Computed values

We ran DD-PBE0 on HSE06 geometries on a pair made of a substitutional B impurity at the Si site and a substitutional Mg impurity at the Si site in 4H-SiC (4H polytype, charge -2, spin 1/2, on the quasi-cubic site of Si and the quasi-cubic site of Si, about C1 symmetry, nucleus: Si with 4 C at 1.87 to 1.90 Å, 1.87 Å from the atom with the most spin) (remark: the isotropic part lacks core polarization) and found that its isotropic ²⁹Si hyperfine coupling a is 29.2 MHz and its axial ²⁹Si hyperfine coupling b (A∥ = a + 2b) is 0.63 MHz.
When a substitutional Tc impurity at the Si site in zincblende SiGe (F-43m, cubic) (an ordered alloy, charge 0, spin 1/2, about D2d symmetry, nucleus: Si with 4 Ge at 2.40 to 2.41 Å, 3.93 Å from the atom with the most spin, mean of 8 alike) is calculated with HSE06 hybrid DFT (remark: the isotropic part lacks core polarization), the isotropic ²⁹Si hyperfine coupling a is -2.37 MHz and the axial ²⁹Si hyperfine coupling b (A∥ = a + 2b) is -0.28 MHz.
We ran DD-PBE0 on HSE06 geometries on a pair made of a substitutional Hf impurity at the Si site and a substitutional P impurity at the Si site in beta-Si3N4 (charge 0, spin 1/2, about C1 symmetry, nucleus: Si with 4 N at 1.68 to 1.76 Å, 2.93 Å from the atom with the most spin) (remark: this charge is never the stable one; the isotropic part lacks core polarization) and found that its isotropic ²⁹Si hyperfine coupling a is 0.11 MHz and its axial ²⁹Si hyperfine coupling b (A∥ = a + 2b) is -3.46 MHz.
When a substitutional Cr impurity at the Si site in sinoite (Si2N2O) (charge -1, spin 3/2, about C1 symmetry, nucleus: Si with 1 O at 1.63 Å and 3 N at 1.67 to 1.74 Å, 3.06 Å from the atom with the most spin) is calculated with PBEsol on HSE06 geometries (remark: the isotropic part lacks core polarization), the isotropic ²⁹Si hyperfine coupling a is -9.65 MHz and the axial ²⁹Si hyperfine coupling b (A∥ = a + 2b) is -0.79 MHz.
When Ga on Hf's site next to Si on Hf's site in HfZrO4 (Pc) (polar orthorhombic phase, Hf and Zr in alternate (001) planes, charge 0, spin 1/2, about C1 symmetry, nucleus: Si with 6 O at 1.74 to 1.91 Å, part of the defect, 1.74 Å from the atom with the most spin) is calculated with DD-PBE0 on HSE06 geometries (remark: a lower, rearranged state exists; the isotropic part lacks core polarization), the isotropic ²⁹Si hyperfine coupling a is 32.6 MHz and the axial ²⁹Si hyperfine coupling b (A∥ = a + 2b) is -0.85 MHz.
When a Rh interstitial defect in diamond cubic Si (Fd-3m, cubic) (charge +1, spin 1, about Td symmetry, nucleus: Si with 4 Si at 2.35 Å, 4.75 Å from the atom with the most spin, mean of 4 alike) is calculated with r²SCAN on HSE06 geometries (remark: the isotropic part lacks core polarization), the isotropic ²⁹Si hyperfine coupling a is 0.87 MHz and the axial ²⁹Si hyperfine coupling b (A∥ = a + 2b) is -0.04 MHz.
When a pair made of a substitutional Ga impurity at the Si site and a K interstitial defect in low quartz (SiO2) (charge +1, spin 1/2, about C1 symmetry, nucleus: Si with 4 O at 1.59 to 1.63 Å, 3.89 Å from the atom with the most spin) is calculated with PBEsol on HSE06 geometries (remark: HSE06, which gave the structure, may spread the hole too far; the isotropic part lacks core polarization), the isotropic ²⁹Si hyperfine coupling a is 4.04 MHz and the axial ²⁹Si hyperfine coupling b (A∥ = a + 2b) is -0.49 MHz.
We ran r²SCAN on HSE06 geometries on a pair made of a substitutional Mg impurity at the Hf site and a substitutional Si impurity at the Hf site in baddeleyite-type HfO2 (charge -1, spin 1/2, about C1 symmetry, nucleus: Si with 5 O at 1.67 to 1.84 Å, part of the defect, 1.72 Å from the atom with the most spin) (remark: this charge is never the stable one; the isotropic part lacks core polarization) and found that its isotropic ²⁹Si hyperfine coupling a is 22.4 MHz and its axial ²⁹Si hyperfine coupling b (A∥ = a + 2b) is -0.43 MHz.
When a pair made of a Si-on-Hf antisite defect and a Si-on-Hf antisite defect in HfSiO4 (I41/amd, tetragonal) (charge +1, spin 1/2, about C1 symmetry, nucleus: Si with 4 O at 1.60 to 1.71 Å, part of the defect, 7.07 Å from the atom with the most spin) is calculated with DD-PBE0 on HSE06 geometries (remark: the isotropic part lacks core polarization), the isotropic ²⁹Si hyperfine coupling a is 0.01 MHz and the axial ²⁹Si hyperfine coupling b (A∥ = a + 2b) is -0.04 MHz.